Computed values

delta-WN, Ni_W center, 1 in 18; MS0; electronic density of states near the Fermi level (within about 0.4 eV) 0.427 states/eV per atom
PbRu₈B₉ in R3m, far pair; HSE12+SOC; electronic density of states near the Fermi level (within about 0.4 eV) 0.193 states/eV per atom